When CH3CH2OH* → CH2CH2OH* + H* on Rh(111) precovered with 3.0 CH2CHCH2/nm² (surface cell area 1.01 nm²) is calculated with rev-vdW-DF2, the C-H distance in the transition state (breaking bond) is 1.49 Å, the magnitude of the transition state's imaginary frequency (rigid slab) is 913 cm-1, the net Bader charge on the adsorbate in the transition state is -0.08 e and the zero-point correction to the forward barrier is -0.14 eV.